Calculated properties

Calculations on SbB₃O₆ (No. 5) with DFT-r2SCAN yield a bulk modulus of 59 GPa.
Calculations on Ti₅Sn₄ (No. 193) with DFT-r2SCAN (remark: the magnetic order is undecided) yield a magnetization M of 0.1 Bohr magnetons per atom.
With DFT-r2SCAN, we obtain for La₅Ni₂Al₃ (No. 63) a magnetization M of 0.0 Bohr magnetons per atom.
Calculations on nickel(II) hexachlorostannate(IV) (No. 163) with r²SCAN+U+rVV10 yield an exfoliation energy normalised by in-plane area of 12.2 meV Å⁻².